Calculated properties

| Crystal | Space group | Functional | Volume per atom [Å^3/atom] |
|---|---|---|---|
| Zn7S5Se2 | I-4m2 | PBEsol | 20.1 |